{"compound": "tetragonal CuGaS4Sn", "space_group": "I-4, #82", "system": "temperature: 300, mass of: Cu, mass: 107.9", "method": "Boltzmann equation in r2SCAN+rVV10, with Cu's mass set to 107.9", "directionally averaged κ_L at 300 K from the r2SCAN phonon BTE with one element's mass altered [W m-1 K-1]": 7.24, "lattice thermal conductivity along the most conductive direction at 300 K (BTE, r2SCAN, atomic mass of one element changed) [W m-1 K-1]": 8.01, "r2SCAN BTE phonon thermal conductivity κ_ph in the direction of poorest heat conduction at 300 K, with one element assigned a different mass [W m-1 K-1]": 6.86, "ratio of κ_ph along the most conductive direction to that along the least conductive at 300 K with one element assigned a different mass (Boltzmann transport, r²SCAN meta-GGA)": 1.17, "direction-averaged κ_L at 300 K without isotope scattering (r2SCAN phonon BTE, modified atomic mass for one element) [W m-1 K-1]": 7.40, "average phonon linewidth-to-frequency ratio at 300 K from the r2SCAN Boltzmann transport equation with the mass of one element modified [%]": 1.05}
{"compound": "zabuyelite (CLi2O3)", "system": "temperature: 300, mass of: Li, mass: 23.0", "method": "Boltzmann equation in r2SCAN, with Li's mass set to 23", "directionally averaged κ_L at 300 K from the r2SCAN phonon BTE with one element's mass altered [W m-1 K-1]": 5.36, "lattice thermal conductivity along the most conductive direction at 300 K (BTE, r2SCAN, atomic mass of one element changed) [W m-1 K-1]": 7.12, "r2SCAN BTE phonon thermal conductivity κ_ph in the direction of poorest heat conduction at 300 K, with one element assigned a different mass [W m-1 K-1]": 3.54, "ratio of κ_ph along the most conductive direction to that along the least conductive at 300 K with one element assigned a different mass (Boltzmann transport, r²SCAN meta-GGA)": 2.01, "direction-averaged κ_L at 300 K without isotope scattering (r2SCAN phonon BTE, modified atomic mass for one element) [W m-1 K-1]": 5.44, "average phonon linewidth-to-frequency ratio at 300 K from the r2SCAN Boltzmann transport equation with the mass of one element modified [%]": 3.33}
{"compound": "rhombohedral GaLu3O6", "space_group": "R-3, #148", "system": "temperature: 300, mass of: O, mass: 58.7", "method": "Boltzmann equation in r2SCAN, with O's mass set to 58.7", "directionally averaged κ_L at 300 K from the r2SCAN phonon BTE with one element's mass altered [W m-1 K-1]": 6.35, "lattice thermal conductivity along the most conductive direction at 300 K (BTE, r2SCAN, atomic mass of one element changed) [W m-1 K-1]": 6.59, "r2SCAN BTE phonon thermal conductivity κ_ph in the direction of poorest heat conduction at 300 K, with one element assigned a different mass [W m-1 K-1]": 5.87, "ratio of κ_ph along the most conductive direction to that along the least conductive at 300 K with one element assigned a different mass (Boltzmann transport, r²SCAN meta-GGA)": 1.12, "direction-averaged κ_L at 300 K without isotope scattering (r2SCAN phonon BTE, modified atomic mass for one element) [W m-1 K-1]": 6.36, "average phonon linewidth-to-frequency ratio at 300 K from the r2SCAN Boltzmann transport equation with the mass of one element modified [%]": 1.45}
{"compound": "ZnIn2SnP4", "space_group": "I-42m", "system": "temperature: 300, mass of: Sn, mass: 65.4", "method": "Boltzmann equation in r2SCAN, with Sn's mass set to 65.4", "directionally averaged κ_L at 300 K from the r2SCAN phonon BTE with one element's mass altered [W m-1 K-1]": 33.75, "lattice thermal conductivity along the most conductive direction at 300 K (BTE, r2SCAN, atomic mass of one element changed) [W m-1 K-1]": 34.54, "r2SCAN BTE phonon thermal conductivity κ_ph in the direction of poorest heat conduction at 300 K, with one element assigned a different mass [W m-1 K-1]": 32.18, "ratio of κ_ph along the most conductive direction to that along the least conductive at 300 K with one element assigned a different mass (Boltzmann transport, r²SCAN meta-GGA)": 1.07, "direction-averaged κ_L at 300 K without isotope scattering (r2SCAN phonon BTE, modified atomic mass for one element) [W m-1 K-1]": 34.87, "average phonon linewidth-to-frequency ratio at 300 K from the r2SCAN Boltzmann transport equation with the mass of one element modified [%]": 0.39}